DFT results

formula & system & theory & remark & result \\
\hline
NH₂/H-terminated Si(100)-(2×1) (one of each per dimer, all NH₂ on the same side of the dimer row) & band of the symmetric N-H stretch of NH2 bonded to Si (4 modes per cell), 1.2 nm² cell & DFT (PBEsol) & not checked against measurements; rough, from few k-points & infrared intensity (per cell, summed over both in-plane directions) 31 km/mol \\
amorphous SiO2 with 2.1 OSiMe3 and 2.1 OH per nm² & band of the symmetric C-H stretch of CH3 bonded to Si (9 modes per cell), 1.5 nm² cell & r2SCAN+rVV10 & not checked against measurements; one small patch, and a learned potential made the glass & infrared intensity (per cell, field normal to the surface) 13 km/mol \\
adsorbate-free β-Si₃N₄(0001) surface & band of the wag of CH2 bonded to C and N (2 modes per cell) at the reacting site after the step Hf(NEtMe)4 → Hf(NEtMe)3* + NEtMe*, 1.5 nm² cell & rev-vdW-DF2 & not checked against measurements; the product may have lower forms & infrared intensity (per cell, field normal to the surface) 5.6 km/mol \\